| Formula | Space group | System | Theory | Heat of formation [eV atom⁻¹] |
|---|---|---|---|---|
| Sn2AuNi | P-3m1, #164 | - | r2SCAN | -0.20 |
| Ga2Ru2Ac | I4/mmm, #139 | - | PBEsol | -0.37 |
| Co2UGe2 | C2/m, #12 | - | r2SCAN | -0.34 |
| Ruddlesden–Popper Mn2Ca3O7 | Cmc21, #36 | - | r2SCAN | -2.74 |
| SnInPd | R-3m, #166 | no spin | r2SCAN | -0.43 |
| Nb3Zr2N6 | Cm, #8 | - | r2SCAN | -1.47 |
| Ni2TlSe2 | I4/mmm, #139 | no spin | r2SCAN | -0.30 |
| VLiN2F4 | I-4, #82 | - | r2SCAN | -2.32 |
| Y3Mg3Co4 | Cmmm | - | r2SCAN | -0.09 |
| Mn2NiCuAs2 | P-4m2 | - | r2SCAN | -0.30 |
| ThGdN2 | R-3m, #166 | - | r2SCAN | -1.75 |
| Co2O5As | C2/c, #15 | - | r2SCAN+U | -1.30 |
| Sc3SbTe3 | P21/m, #11 | - | r2SCAN | -1.32 |
| BaH3N | P21/m, #11 | - | r2SCAN | -0.63 |
| GeAsTe | R3m, #160 | - | r2SCAN+D4 | -0.01 |
| Fe4O6·3H2O | P1, #1 | - | r2SCAN+rVV10 | -1.34 |